Simulation summary

## (101) surface of α-cristobalite SiO$_2$ with 4.9 Q³ silanols/nm², band of the bend of OH bonded to Si (mixed with the Si-O stretch of OH bonded to Si; motion of the slab's own bonds; the higher in wavenumber of 2 such; 2 modes per cell) at the reacting site before the step O-SiMe3* + ZrCl4 → O-ZrCl3* + SiMe3Cl (earlier: SiMe3(NMe2) binds at O-H and loses NMe2 as HNMe2), 1.6 nm² surface cell
DFT (PBEsol) results
remark: such values missed their lab check in r2SCAN+rVV10
intensity-weighted mean harmonic frequency: 978 cm⁻¹